- O(2×2)/Ru(0001) surface with hcp-site O at 1/4 ML coverage, C atom (bonded to 3 F and C; one of 2 alike) of intact adsorbed hexafluoroacetylacetone (enol), surface concentration Γ = 0.99 nm⁻²: PBEsol ΔSCF on r2SCAN+rVV10 geometries (remark: not checked against measurements) core-level C 1s binding-energy shift (relative to C bonded to 3 F and C in gaseous Hhfac, 1.32, 1.34, 1.35 and 1.54 Å from its heavy neighbours, after adding the adsorbate-free surface's work function) -2.19 eV